Simulation summary

| crystal | system | theory | remark | result |
|---|---|---|---|---|
| the gas-phase dissociative electron attachment e⁻ + SiOClBr → SiOBr + Cl⁻ | - | ωB97M-V//ωB97X-D3(BJ) | not checked against measurements | thermochemical threshold at 0 K 0.69 eV |
| amorphous In-Zn oxide (In:Zn = 1:1) | O atom (bonded to 2 In and 2 Zn; 2.78 Å from the defect) at an O vacancy holding two H (charge 0; as two H on metals; the missing O was bonded to 2 In and 1 Zn; nearest metals Zn at 1.9 Å, In at 2.0 Å, In at 2.1 Å, In at 3.1 Å and In at 3.4 Å) | r2SCAN meta-GGA | not checked against measurements; a learned potential made the glass; includes a lasting rearrangement of the glass; with the core hole its sign may differ | O 1s BE shift (initial state only) vs. mean O BE of the defect-free film 0.09 eV; initial-state ΔBE(O 1s) vs. the same atom without the defect 0.16 eV |
| Si(100)-(2×1), with one OH and one H on each dimer, and every OH on the same side of the row | etch step (*Si)2(*SiH)Si(OH) + HCl(g) → (*Si)2SiCl(OH) + *SiH2 (HCl breaking the Si-Si dimer bond), 1.18 nm² cell | transition-state theory on HSE06-D3(BJ)//r2SCAN+rVV10 | r2SCAN+rVV10 missed its lab check on barriers | log10 of the rate per empty site in s⁻¹ for gas-phase reactant at 1 Torr crossing the barrier at 25 °C -7.6; log10 of the rate per empty site in s⁻¹ for gas-phase reactant at 1 Torr crossing the barrier at 250 °C -3.3; log10 of the rate per empty site in s⁻¹ for gas-phase reactant at 1 Torr crossing the barrier at 600 °C -0.9; log10 of the rate constant (s⁻¹) from the adsorbed state at 25 °C -5.5; log10 of the rate constant (s⁻¹) from the adsorbed state at 250 °C 2.3; log10 of the rate constant (s⁻¹) from the adsorbed state at 600 °C 6.5 |
| amorphous GeO2 network | reaction Ge-O + H2 → Ge-H + H-O of one molecule with one Ge-O bond, attack at the Ge of one GeO4 unit, 1.74 Å bond taken as typical, leaving O shared by 2 Ge with a bridging angle of 126° | transition-state theory on r2SCAN+rVV10 | not checked against measurements; a learned potential made the glass; reducing the cations instead may be far more favourable; no tunnelling or back reaction | lg A at 25 °C (prefactor A in s⁻¹, incl. ZPVE contribution) 11.3; common logarithm of the rate constant in s⁻¹ at T = 400 °C, given a molecule neighboring the bond -5.0; reaction rate per bond at 400 °C in equilibrium with a gas reservoir at 1 bar (log10 of the value in s⁻¹) -9.2; lg A at 400 °C (prefactor A in s⁻¹, incl. ZPVE contribution) 11.1; common logarithm of the rate constant in s⁻¹ at T = 900 °C, given a molecule neighboring the bond 1.6; reaction rate per bond at 900 °C in equilibrium with a gas reservoir at 1 bar (log10 of the value in s⁻¹) -2.4 |
| WCl5·(CH3)2NNH2 adduct preceding gas-phase protolysis to W(CH3N(CH3)NH)Cl4 and HCl | doublet spin state | ωB97X-D3(BJ) | - | W-Cl internuclear distance for the bond broken in going from reactants to products 2.28 Å; W-Cl Mayer bond order (bond broken by the reaction) 1.12; H-N internuclear distance for the bond broken in going from reactants to products 1.02 Å; H-N Mayer bond order (bond broken by the reaction) 0.94; W–N separation for the bond created by the reaction 2.29 Å; Mayer bond order (MBO) of the W–N bond created during the reaction 0.51 |
| fluorinated β-Ga2O3 (010) surface with an F coverage of 11.6 nm⁻² | ligand transfer F* + GeCl4 → Cl* + GeFCl3, which hands Cl to a top Ga atom (originally bonded to 3 F and 2 O), in-plane supercell area: 1.37 nm2 | rev-vdW-DF2//r2SCAN+rVV10 | r2SCAN+rVV10 missed its lab check on barriers; the surface is metastable, as it has a lower form | activation barrier relative to the adsorbed state 0.47 eV; transition-state energy vs. reactants at infinite separation -0.14 eV; Ea,rev (from the adsorbed products) 0.21 eV |
| bare NiSi(010), in the setting Pnma, whose b is the shortest axis | C atom (bonded to N and 2 C) of intact adsorbed aniline, coverage 0.89 per nm² | RPBE ΔSCF on r2SCAN+rVV10 geometries | its lab check passed, but had no case like this; the thin slab distorts; the surface is metastable, as it has a lower form | EB(C 1s) (EF = 0, calibrated to one experimental line) 285.52 eV |
| gaseous ZnEt(SiMe3) | name: ethyl(trimethylsilyl)zinc | binary-encounter-Bethe (BEB) theory on Hartree-Fock orbitals with an ωB97M-V threshold | not checked against measurements | σ_max (total electron-impact ionization) 21.0 Å²; electron energy at the peak of the ionisation cross section 71 eV |
| bare NiAl(110) | surface Al atom (bonded to 6 Ni and 2 Al, and to O of the adsorbate; 0.2 Å above the adsorbate-free surface's top heavy atom) beside intact adsorbed AlMe2(OiPr), coverage 1.08 per nm² | r2SCAN+rVV10 | - | shortest Al-Ni bond distance 2.50 Å; largest bonded Al–Ni distance 2.70 Å; minimum Al–Al bond length 2.88 Å; longest Al–Al bond 2.89 Å; bond length between surface Al and adsorbate O 1.84 Å |
| gas-phase dissociative ionization e⁻ + Si(allyl)Cl3 → SiCl3⁺ + allyl + 2 e⁻ | - | CCSD(T)//ωB97X-D3(BJ) | not checked against measurements | thermochemical threshold at 0 K 11.19 eV |
| gas-phase dissociative electron attachment e⁻ + Zn(allyl)Me → Zn(allyl)⁻ + CH3 | - | ωB97M-V//ωB97X-D3(BJ) | not checked against measurements | thermochemical threshold at 0 K 1.89 eV |
| single gas-phase pair of neutral Be and Cd atoms | lowest-lying state found, measured from the free-atom dissociation limit | scalar-relativistic CCSD(T) | not checked against measurements; less sure, as one determinant describes the pair poorly | interaction potential at an internuclear distance of 0.7 Å 157.7 eV; interaction potential at an internuclear distance of 2.2 Å 0.674 eV |
| amorphous TiO2 with 4.1 OH per nm² | reaction O-H* + MoO2Cl2 → O-MoO2Cl* + HCl at a full inhibitor layer of butylphosphonic acid (bound by BuPO3H2 + OH* → PC4H10O3* + H2O; 3.4 per nm²), 1.46 nm² cell | rev-vdW-DF2//r2SCAN+rVV10 | not checked against measurements; a higher saddle may lie on the way; an unconfirmed saddle; one patch of a glass that a learned potential made | ETS − E(separated reactants) 2.45 eV; activation energy from the adsorbed state 2.98 eV; ΔETS, inhibited minus uninhibited surface, each at its best site 3.07 eV |
| conversion of adsorbed CH2CH and adsorbed oxygen into adsorbed CH2C and adsorbed OH on Co(0001) | - | rev-vdW-DF2 | not checked against measurements | reaction energy relative to isolated adsorbed species, without coadsorbate interactions 0.00 eV |
| Se on S's site in free-standing monolayer 1T-PtS2 | - | r2SCAN+rVV10 | a lower bound, as the guest's own compounds aren't counted; not checked against measurements | E^f[D^0] at the Pt-rich limit, with solid Se as the Se reservoir -0.49 eV; E^f[D^0] at the S-rich limit, with solid Se as the Se reservoir 0.06 eV |
| low-density amorphous InGaZnO4 (5.24 g/cm³) | Zn atom (bonded to 4 O; 3.40 Å from the defect) (the higher in coupling of 2 such) at interstitial H (charge -1; as a hydroxyl; nearest metals Zn at 2.4 Å, Zn at 2.4 Å, Ga at 2.7 Å, In at 3.0 Å and Zn at 3.4 Å) | HSE06 on r2SCAN geometries | such values missed their lab check; a learned potential made the glass; metals trap two of the electrons, and in HSE06 such forms are almost never as stable as charge +1; includes a lasting rearrangement of the glass | ⁶⁷Zn NMR quadrupolar coupling parameter C_Q 22.3 MHz |